r2SCAN gives CaRuAl₄Si₂ (P4/mmm, tetragonal) a mean Bader charge (Ca) of 1.39 e, a mean Bader charge (Ru) of -4.34 e, a mean Bader charge (Al) of 1.74 e and a mean Bader charge (Si) of -2.00 e. r2SCAN predicts that Li₂LaCeO₂Se₂ (P4mm, tetragonal) has a mean Bader charge (Li) of 0.87 e, a mean Bader charge (La) of 2.06 e, a mean Bader charge (Ce) of 2.04 e, a mean Bader charge (O) of -1.34 e and a mean Bader charge (Se) of -1.58 e. r2SCAN gives Y₆Ge₂PS₃ (C2/m, monoclinic) a mean Bader charge (Y) of 1.79 e, a mean Bader charge (Ge) of -2.06 e, a mean Bader charge (P) of -1.97 e and a mean Bader charge (S) of -1.55 e. r2SCAN gives Y₂Mg₇ (R-3m, rhombohedral) a mean Bader charge (Y) of 1.25 e. r2SCAN predicts that NbCo₅ (F-43m, cubic) has a mean Bader charge (Nb) of 1.22 e and a mean Bader charge (Co) of -0.24 e. r2SCAN+rVV10 gives EuAl2Se4 (Cccm) a mean Bader charge (Eu) of 1.50 e, a mean Bader charge (Al) of 2.23 e and a mean Bader charge (Se) of -1.49 e. r2SCAN gives Ti₃Rh₂In₃ (P-62m, hexagonal) a mean Bader charge (Ti) of 1.36 e, a mean Bader charge (Rh) of -1.56 e and a mean Bader charge (In) of -0.32 e. r2SCAN predicts that LiTh₂Ir₄Si₃ (P-4m2, tetragonal) has a mean Bader charge (Li) of 0.83 e, a mean Bader charge (Th) of 1.94 e, a mean Bader charge (Ir) of -1.75 e and a mean Bader charge (Si) of 0.77 e. r2SCAN+U predicts that Ba₄ZnPu₃O₁₂ (P-1, triclinic) has a mean Bader charge (Ba) of 1.59 e, a mean Bader charge (Zn) of 1.35 e, a mean Bader charge (Pu) of 2.48 e and a mean Bader charge (O) of -1.26 e. r2SCAN gives CrIr₃ (P6₃/mmc, hexagonal) a mean Bader charge (Cr) of 1.11 e and a mean Bader charge (Ir) of -0.37 e. r2SCAN+U predicts that AcCr(PO₄)₂ (P-3, trigonal) has a mean Bader charge (Cr) of 2.00 e, a mean Bader charge (Ac) of 2.42 e, a mean Bader charge (P) of 3.88 e and a mean Bader charge (O) of -1.52 e. r2SCAN gives TiTaWRh (P4mm, tetragonal) a mean Bader charge (Ti) of 1.32 e, a mean Bader charge (Ta) of 0.96 e, a mean Bader charge (W) of -0.95 e and a mean Bader charge (Rh) of -1.33 e. r2SCAN+rVV10 predicts that Sr₄BiSbO (I4mm, tetragonal) has a mean Bader charge (Sr) of 1.41 e, a mean Bader charge (Bi) of -2.04 e, a mean Bader charge (Sb) of -2.05 e and a mean Bader charge (O) of -1.55 e. r2SCAN+rVV10 gives Ag₂CdCl₆ (P2₁/c, monoclinic) a mean Bader charge (Ag) of 0.85 e, a mean Bader charge (Cd) of 1.21 e and a mean Bader charge (Cl) of -0.49 e. r2SCAN+rVV10 predicts that Ba₂CaLaS₄ (P2/m, monoclinic) has a mean Bader charge (Ba) of 1.34 e, a mean Bader charge (Ca) of 1.51 e, a mean Bader charge (La) of 1.79 e and a mean Bader charge (S) of -1.50 e. r2SCAN+rVV10 gives BiSbTe₃ (P2/m, monoclinic) a mean Bader charge (Bi) of 0.77 e, a mean Bader charge (Sb) of 0.61 e and a mean Bader charge (Te) of -0.46 e. r2SCAN gives CaAl (Pmmn, orthorhombic) a mean Bader charge (Ca) of 1.24 e and a mean Bader charge (Al) of -1.24 e. r2SCAN gives Sc₁₂Mg₃Zr (P4/mmm, tetragonal) a mean Bader charge (Sc) of 0.36 e, a mean Bader charge (Mg) of -0.57 e and a mean Bader charge (Zr) of -2.64 e. r2SCAN+rVV10 predicts that RbLiHgBr4 (P21/m) has a mean Bader charge (Rb) of 0.86 e, a mean Bader charge (Li) of 0.89 e, a mean Bader charge (Hg) of 0.71 e and a mean Bader charge (Br) of -0.62 e. r2SCAN predicts that YScNi₂ (Fm-3m, cubic) has a mean Bader charge (Y) of 1.50 e, a mean Bader charge (Sc) of 1.47 e and a mean Bader charge (Ni) of -1.48 e. r2SCAN gives tetragonal palladium oxide a mean Bader charge (Pd) of 0.90 e and a mean Bader charge (O) of -0.90 e. r2SCAN gives Ag2Zn8Ga (C2/m) a mean Bader charge (Ag) of -0.31 e, a mean Bader charge (Zn) of 0.09 e and a mean Bader charge (Ga) of -0.13 e. r2SCAN+rVV10 gives Nd₃N₂SeBr (Pnma, orthorhombic) a mean Bader charge (Nd) of 1.86 e, a mean Bader charge (N) of -1.71 e, a mean Bader charge (Se) of -1.36 e and a mean Bader charge (Br) of -0.81 e. r2SCAN gives BaIn₄Sn₂ (Cmmm, orthorhombic) a mean Bader charge (Ba) of 1.30 e, a mean Bader charge (In) of -0.02 e and a mean Bader charge (Sn) of -0.61 e. r2SCAN gives Sc₃IrAg (Cmcm, orthorhombic) a mean Bader charge (Sc) of 1.29 e, a mean Bader charge (Ir) of -2.46 e and a mean Bader charge (Ag) of -1.29 e. r2SCAN gives IrSi₂ (Fm-3m, cubic) a mean Bader charge (Ir) of -2.19 e and a mean Bader charge (Si) of 1.09 e. r2SCAN predicts that HfZr (C2/m) has a mean Bader charge (Hf) of -0.37 e and a mean Bader charge (Zr) of 0.37 e. r2SCAN+U gives CuRh₂O₄ (Fd-3m, cubic) a mean Bader charge (Cu) of 0.92 e, a mean Bader charge (Rh) of 1.44 e and a mean Bader charge (O) of -0.95 e. r2SCAN gives La2Rh3InGe4 (P-4m2) a mean Bader charge (La) of 1.57 e, a mean Bader charge (Rh) of -0.88 e, a mean Bader charge (In) of 0.30 e and a mean Bader charge (Ge) of -0.20 e. r2SCAN predicts that Ta₄Cr (I4/m, tetragonal) has a mean Bader charge (Ta) of 0.07 e and a mean Bader charge (Cr) of -0.29 e. r2SCAN gives CuGe₂P₃ (Cc, monoclinic) a mean Bader charge (Cu) of 0.27 e, a mean Bader charge (Ge) of 0.72 e and a mean Bader charge (P) of -0.57 e. r2SCAN+rVV10 predicts that KMo₃S₃ (P6₃/m, hexagonal) has a mean Bader charge (K) of 0.83 e, a mean Bader charge (Mo) of 0.76 e and a mean Bader charge (S) of -1.04 e.